{"formula": "one chlorine atom introduced into the amorphous TiSi structure", "case": "multi-cell average, minimum-energy site", "xc": "DFT (r2SCAN)", "remark": "a most stable site has a host atom moved to another place, and a lower one may have been missed; a learned potential made the glass", "distance from Cl to the nearest host atom [Å]": 2.40, "coordination number of Cl": 5.3}